A15 Ti3Ir [Pm-3n], Mg substituting for Ir, 25% Mg / HSE12s / density of states within about 0.4 eV of the Fermi level 1.010 states/eV per atom
W4Ag [I4/m], Pd substituting for Ag, 1 in 5 / HISS / density of states within about 0.4 eV of the Fermi level 0.533 states/eV per atom
Sc5Co2Ag [Fmmm] / HSE06 / density of states within about 0.4 eV of the Fermi level 0.728 states/eV per atom
LaIr2Ga2 [I4/mmm], Sn substituting for Ga, 1 in 10 / SG4 / density of states within about 0.4 eV of the Fermi level 0.463 states/eV per atom
orthorhombic As$_{3}$Ba$_{2}$Ta [Cmcm], neutral barium vacancy, supercell of 24 atoms / HSE06 / density of states within about 0.4 eV of the Fermi level 0.155 states/eV per atom
ScPtGe [Pnma], Zn substituting for Pt, 1 in 8 / PBEsol / density of states within about 0.4 eV of the Fermi level 0.449 states/eV per atom
cubic MgPdPt$_{6}$ [Fm$\bar{3}$m], magnesium-site aluminum, 1 in every 4 substituted / PBEsol / density of states within about 0.4 eV of the Fermi level 0.973 states/eV per atom
tetragonal Al$_{4}$Mg$_{5}$Zn$_{4}$ [I4/m] / PBEsol+D3(BJ) / density of states within about 0.4 eV of the Fermi level 0.375 states/eV per atom
tetragonal BaNb$_{5}$O$_{8}$ [P4/m], neutral interstitial argon, supercell of 28 atoms / HSE06 / density of states within about 0.4 eV of the Fermi level 0.129 states/eV per atom
orthorhombic As$_{2}$CoCr(100) slab [Pmn2$_{1}$], 6.9 Å thick film / r2SCAN / density of states within about 0.4 eV of the Fermi level 0.487 states/eV per atom / spin polarisation near the Fermi level 15.39 % / largest spin moment on one atom 3.180 μB
tetragonal MoNb$_{2}$Si$_{2}$ [P4/mbm] / vdW-DF / density of states within about 0.4 eV of the Fermi level 0.640 states/eV per atom
Hf4AuSnN2 [P-6m2] / HSE12 / density of states within about 0.4 eV of the Fermi level 0.260 states/eV per atom